Simulation summary

Q: What does HSE06 on r2SCAN geometries give for an In atom (neighbours O at 2.05, 2.07, 2.10, 2.21 and 2.23 Å; nearest metal Ga at 2.91 Å; 3.51 Å from the defect) at interstitial H (charge 0; as H on metal; nearest metals Zn at 1.6 Å, In at 2.1 Å, Zn at 3.2 Å, In at 3.5 Å and Ga at 3.6 Å) in low-density amorphous structure of InGaZnO4 at 4.75 grams per cubic centimetre (remark: a learned potential made the glass; the structure isn't a minimum in HSE06; this form is never the stable one in HSE06)?
A: The atomic s spin population ρs in the PAW sphere is -0.001 electrons, the spin-up minus spin-down p occupancy of the atom's PAW sphere is -0.002 electrons and the local d spin magnetization in the PAW sphere is 0.000 electrons.

Task: estimate the LAK on r2SCAN geometries result for a Ga atom (neighbours O at 1.85, 1.86, 1.87 and 1.88 Å; nearest metal Zn at 3.00 Å; 4.25 Å from the defect) at an O vacancy (charge +1; the missing O was bonded to 2 Ga and 2 Zn; nearest metals Ga at 1.7 Å, Zn at 2.0 Å, Ga at 2.5 Å, Zn at 2.7 Å and Zn at 2.9 Å) in amorphous gallium-zinc oxide (1:1 Ga:Zn) (remark: a learned potential made the glass; this form is never the stable one in HSE06).
Answer: atomic s spin population ρs in the PAW sphere 0.006 electrons, spin-up minus spin-down p occupancy of the atom's PAW sphere 0.006 electrons and local d spin magnetization in the PAW sphere 0.001 electrons

Task: estimate the HSE06 on r2SCAN geometries result for a Ga atom (neighbours O at 1.78, 1.80 and 1.86 Å; nearest metal Zn at 2.88 Å; 1.83 Å from the defect) at an O vacancy (charge +1; the missing O was bonded to 1 Ga and 3 Zn; nearest metals Ga at 1.8 Å, Zn at 1.9 Å, Zn at 2.1 Å, Zn at 2.6 Å and Ga at 3.1 Å) in amorphous multicomponent oxide with In, Ga and Zn cations in a mole ratio of 1:3:6 (remark: a learned potential made the glass; this form is never the stable one in HSE06).
Answer: atomic s spin population ρs in the PAW sphere 0.033 electrons, spin-up minus spin-down p occupancy of the atom's PAW sphere 0.054 electrons and local d spin magnetization in the PAW sphere 0.023 electrons

Task: estimate the HSE06 on r2SCAN geometries result for a Zn atom (neighbours O at 1.89, 1.92, 2.03 and 2.13 Å; H at 1.80 Å; nearest metal Zn at 2.94 Å; 1.8 Å from the defect) at interstitial H (charge 0; as H on metal; nearest metals Zn at 1.8 Å, In at 2.0 Å, Zn at 3.1 Å, In at 3.1 Å and Zn at 3.1 Å) in amorphous In-Ga-Zn oxide (In:Ga:Zn = 4:2:3) (remark: a learned potential made the glass; the structure isn't a minimum in HSE06; this form is never the stable one in HSE06).
Answer: atomic s spin population ρs in the PAW sphere -0.015 electrons, spin-up minus spin-down p occupancy of the atom's PAW sphere -0.010 electrons and local d spin magnetization in the PAW sphere 0.081 electrons